Simulation summary

Task: estimate the HSE06 result for interstitial H near the interface of HfO2/SiO2 on Si(110) (1.8 Å into the amorphous SiO2 from interface 1, the upper (110) face of Si against SiO2, bonded to 1 O at charge +1, bonded to 1 Hf + 1 Si at charge -1) (remark: one site in one model; a metastable level; the H stays a proton, with its electrons on the stack's own atoms; its depth differs with its charge; this method missed its lab check).
Answer: transition level above valence band of Si (0/-1) 0.09 eV, transition level below conduction band of Si (0/-1) 1.03 eV, transition level above valence band of amorphous SiO2 (0/-1) 3.69 eV, transition level below conduction band of amorphous SiO2 (0/-1) 3.78 eV, transition level above valence band of amorphous HfO2 (0/-1) 2.95 eV and transition level below conduction band of amorphous HfO2 (0/-1) 2.61 eV

Task: estimate the HISS result for interstitial F near the interface of Si4O5N2 on Si(001) (0.6 Å into the amorphous Si4O5N2 from interface 2, bonded to 1 Si at charge +1, bonded to 1 Si at charge -1) (remark: one site in one model; one charge is only metastable; includes a wider rearrangement of the stack; its rebonding leaves an atom further out short of a bond; the defect moves or rebonds away from this site; the same calculation in HSE06 missed its lab check).
Answer: transition level above valence band of Si (0/-1) 1.45 eV

Q: What does r2SCAN give for an O vacancy with added 2 F near the interface of SiO2 on Si(001) (model 3) (0.3 Å deep in Si, measured from interface 1) (remark: one site in one model; one charge is only metastable; includes a wider rearrangement of the stack; the same calculation in HSE06 missed its lab check)?
A: The transition level above valence band of Si (+2/0) is -0.72 eV and the transition level above valence band of Si (+1/0) is -1.26 eV.

Task: estimate the HSE06 result for near-interface Hf_Si in the HfO2/Si(001) system (2.7 Å into the Si from interface 2, the lower (001) face of Si against HfO2, at a site bonded to 4 Si) (remark: one site in one model; one charge is only metastable; includes a wider rearrangement of the stack; not converged with the cell's size; its depth differs with its charge).
Answer: transition level above valence band of Si (+2/+1) -0.21 eV, transition level below conduction band of Si (+2/+1) 1.33 eV, transition level above valence band of amorphous HfO2 (+2/+1) 2.63 eV and transition level below conduction band of amorphous HfO2 (+2/+1) 2.92 eV